According to r2SCAN on HSE06 geometries, an oxygen vacancy in tetragonal rutile O2Sn (charge +1, spin 1/2, about C2v symmetry, nucleus: Sn with 6 O at 2.06 to 2.08 Å, 3.76 Å from the atom with the most spin, mean of 2 alike) (remark: the isotropic part lacks core polarization) has a ¹¹⁹Sn isotropic hyperfine parameter of -203 MHz and an anisotropic part (A∥ − a)/2 of the ¹¹⁹Sn hyperfine interaction of -0.61 MHz.